First-principles data

PBEsol gives monoclinic potassium lutetium niobium oxide (KLu₂NbO₆) in P2₁/c, no. 14 a mean distance from the K site to its 6 nearest neighbours of 2.668 Å.
HSE06 gives K2Pt4SeS5 in Cm a mean distance from the K site to its 6 nearest neighbours of 3.386 Å.